According to HSE06, intermetallic Co₂CuAl (P4/mmm) (remark: doubtful: it relaxed to a cell whose proportions differ from the given one's by over 8%; without LO-TO splitting) has an ω_max(Γ) of 312 cm^-1.
According to PET-OMat-S+D3(BJ) (machine-learned potential), GeGaSbSe (P3m1) (remark: without LO-TO splitting) has an ω_max(Γ) of 284 cm^-1.